Calculated properties

monoclinic Si3As5 (space group C2/m), spin-paired calculation by r²SCAN+rVV10 → ρ 3.88 g/cm^3, cohesive energy of the solid 3.81 eV atom⁻¹
monoclinic ReMnGe2 (space group P2_1) by r2SCAN → volume per atom 14.7 Å^3/atom
trigonal Ra2SiO4 (space group P-3m1) by HSE06 → calculated direct gap Eg^dir 4.76 eV
orthorhombic PtAu2ZrO5 (space group Pmn2_1) by r2SCAN → volume per atom 14.0 Å^3/atom